Computed values

Within SevenNet-l3i5 (machine-learned potential), In5GaPAs5 (Cm) is found to have a VRH shear modulus G of 24.66 GPa, a Young's modulus E in the Hill approximation of 63.75 GPa and a frequency of the highest optical mode at Γ in the computed cell of 313.6 cm-1. Li incorporated on the Zn sublattice in zinc aluminate spinel (1 out of 4) was studied in DFT-LDA (remark: doubtful: the moment doesn't fit the electron count, so bands are partly filled on this k-mesh), where its total magnetic moment per cell equals 0.533 Bohr magnetons and its maximum spin magnetic moment on a single atom equals 0.040 Bohr magnetons. Si substituting for C in C (Fd-3m) (1 in 32) was studied in RPBE (remark: doubtful: it includes the strain energy of another functional's geometry), where its ΔE_sub equals 3.77 eV. Ti incorporated on the Ta sublattice in tantalum niobium carbide TaNb2C3 (P2/m) (1 out of 4) was studied in DFT (PBEsol), where its a-axis lattice constant equals 5.435 Å, its lattice parameter b equals 3.138 Å, its unit cell dimension c equals 7.678 Å, its average bond length at the dopant site (6 nearest neighbors) equals 2.198 Å and its ΔV/V (per-atom volumes) equals -0.711 %.